DFT results

With r2SCAN, we obtain for CaTa2O4 [Pbcm] a bulk modulus of 168 GPa.
With rev-vdW-DF2, we obtain for SrB2O3F2 [P31m] a formation energy of -3.09 eV per atom.
With r2SCAN, we obtain for WRh [P4/mmm] a formation energy of -0.16 eV per atom.
With r²SCAN+rVV10, we obtain for a Li2MgB3(11-20) slab [P63/mmc] a work function of 3.77 eV.